bare Ru(0001), reaction MeSO3H → O3SMe* + H* (by O-H scission; MeSO3H = methanesulfonic acid), 1.01 nm² cell by r2SCAN+rVV10 -> dTS(O–H) of the bond cleaved in the reaction 1.18 Å, lower bound on ν_imag of the transition state 876 1/cm, zero-point energy correction to the transition-state energy relative to the separated reactants -0.17 eV
pristine cubic TaN(100), distorted, reaction EtOH → OEt* + H* (by O-H scission, on the surface's metal atoms; EtOH = ethanol), slab cell with a surface area of 1.54 nm² by r2SCAN+rVV10 (remark: a structure isn't fully relaxed; the ideal slab's distortion is peculiar to this cell) -> dTS(O–H) of the bond cleaved in the reaction 1.33 Å, lower bound on ν_imag of the transition state 1585 1/cm, zero-point energy correction to the transition-state energy relative to the separated reactants -0.16 eV